Mn<sub>12</sub>Ge<sub>4</sub>N<sub>3</sub> in P4/m, tetragonal
functional: r2SCAN meta-GGA
shear modulus μ: 48 GPa
E: 122 GPa

Ti<sub>2</sub>AlO in P6<sub>3</sub>/mmc, hexagonal
functional: r2SCAN meta-GGA
shear modulus μ: 109 GPa
E: 268 GPa

Ni6CuZn3 in P21/m
functional: r2SCAN meta-GGA
shear modulus μ: 63 GPa
E: 170 GPa

Zr5Pb3Sn in P63/mcm
functional: r2SCAN meta-GGA
shear modulus μ: 62 GPa
E: 156 GPa

TcCo<sub>2</sub>In<sub>8</sub> in Cmmm, orthorhombic
functional: r2SCAN meta-GGA
shear modulus μ: 42 GPa
E: 107 GPa

stannite-type CuZn<sub>2</sub>GaS<sub>4</sub>
functional: r2SCAN meta-GGA
shear modulus μ: 37 GPa
E: 97 GPa

NiIrF<sub>6</sub> in R-3, rhombohedral
functional: r2SCAN meta-GGA
shear modulus μ: 31 GPa
E: 76 GPa

Hf<sub>2</sub>Ga<sub>3</sub>C<sub>4</sub> in P6<sub>3</sub>/mmc, hexagonal
functional: r2SCAN meta-GGA
shear modulus μ: 142 GPa
E: 341 GPa

Ni<sub>2</sub>SnTe<sub>2</sub> in P6<sub>3</sub>/mmc, hexagonal
functional: r²SCAN+rVV10
shear modulus μ: 26 GPa
E: 69 GPa

Sr<sub>16</sub>LaSc<sub>7</sub>W<sub>8</sub>O<sub>48</sub> in P-1, triclinic
functional: r²SCAN+U
shear modulus μ: 67 GPa
E: 177 GPa

CsTbZnSe<sub>3</sub> in Cmcm, orthorhombic
functional: r²SCAN+rVV10
shear modulus μ: 19 GPa
E: 47 GPa

HfTeSe in P21/m
functional: r²SCAN+D4
shear modulus μ: 18 GPa
E: 44 GPa

Ba<sub>3</sub>In<sub>2</sub>O<sub>5</sub>Cl<sub>2</sub> in I4/mmm, tetragonal
functional: r2SCAN meta-GGA
shear modulus μ: 36 GPa
E: 93 GPa

La<sub>2</sub>TlIn in P4/mmm, tetragonal
functional: r2SCAN meta-GGA
shear modulus μ: 20 GPa
E: 53 GPa

ZnZr<sub>4</sub>N<sub>3</sub> in P6<sub>3</sub>/mmc, hexagonal
functional: r2SCAN meta-GGA
shear modulus μ: 99 GPa
E: 251 GPa

wolframite-type NaScW<sub>2</sub>O<sub>8</sub>, non-spin-polarized
functional: r2SCAN meta-GGA
shear modulus μ: 55.4 GPa
E: 145 GPa

Co<sub>7</sub>Ge<sub>8</sub>NbTe<sub>8</sub> in P1, triclinic
functional: r2SCAN meta-GGA
shear modulus μ: 68 GPa
E: 167 GPa

Sc<sub>3</sub>Mg<sub>3</sub>In<sub>2</sub> in P4/mmm, tetragonal
functional: r²SCAN+rVV10
shear modulus μ: 33 GPa
E: 83 GPa

lanthanum heptatantalate in P-6c2, hexagonal
functional: r2SCAN meta-GGA
shear modulus μ: 36 GPa
E: 103 GPa

PbSc<sub>2</sub>O<sub>2</sub> in I4/mmm, tetragonal
functional: r²SCAN+rVV10
shear modulus μ: 34 GPa
E: 89 GPa

ZnCoAl4O8 in F-43m
functional: r²SCAN+U
shear modulus μ: 105 GPa
E: 270 GPa

half-Heusler TiPtGe
functional: r²SCAN+rVV10
shear modulus μ: 68 GPa
E: 181 GPa

Ti<sub>2</sub>NbO<sub>5</sub> in C2/m, monoclinic
functional: r2SCAN meta-GGA
shear modulus μ: 87 GPa
E: 227 GPa

HoBiSe<sub>3</sub> in Pnma, orthorhombic
functional: r²SCAN+rVV10
shear modulus μ: 25 GPa
E: 63 GPa

Hg<sub>2</sub>SeS in P3m1, trigonal
functional: r²SCAN+rVV10
shear modulus μ: 12 GPa
E: 34 GPa

TcAg<sub>8</sub>Ge<sub>7</sub>Si<sub>8</sub>P<sub>24</sub> in Cm, monoclinic
functional: r2SCAN meta-GGA
shear modulus μ: 43 GPa
E: 111 GPa

Hf<sub>2</sub>Te in P6<sub>3</sub>/mmc, hexagonal
functional: r2SCAN meta-GGA
shear modulus μ: 66 GPa
E: 165 GPa

In<sub>2</sub>SiS<sub>4</sub> in C2/m, monoclinic
functional: r2SCAN meta-GGA
shear modulus μ: 31 GPa
E: 79 GPa

HgC<sub>3</sub>N<sub>2</sub>H<sub>6</sub>Cl<sub>2</sub> in Fddd, orthorhombic
functional: r²SCAN+rVV10
shear modulus μ: 11 GPa
E: 27 GPa

Er<sub>4</sub>CuS<sub>3</sub> in Cmmm, orthorhombic
functional: r2SCAN meta-GGA
shear modulus μ: 46 GPa
E: 118 GPa

Er<sub>3</sub>Cu<sub>4</sub>Ge<sub>4</sub> in Immm, orthorhombic
functional: r2SCAN meta-GGA
shear modulus μ: 77 GPa
E: 187 GPa

Zr<sub>2</sub>TcRh in Fm-3m, cubic
functional: r2SCAN meta-GGA
shear modulus μ: 78 GPa
E: 205 GPa